{"compound": "Zr3Pt2PdZn3", "space_group": "P-62m, No. 189", "system": "(10-10) face, 6.2 Å thick film", "method": "DFT (r2SCAN)", "density of states within about 0.2 eV of the Fermi level [states/eV per atom]": 0.802}
{"compound": "V2Al3", "system": "(100) film, about 9 Å thick ({310} on the underlying cubic axes)", "method": "DFT (r2SCAN)", "density of states within about 0.2 eV of the Fermi level [states/eV per atom]": 0.698}
{"compound": "Ti3Ge", "space_group": "Cmcm", "system": "(010) surface, 9.1 Å film", "method": "MVS", "density of states within about 0.2 eV of the Fermi level [states/eV per atom]": 0.891}
{"compound": "W6Ag", "space_group": "R-3, No. 148", "system": "(10-10) face, 10.3 Å thick film", "method": "optB88-vdW", "density of states within about 0.2 eV of the Fermi level [states/eV per atom]": 0.729}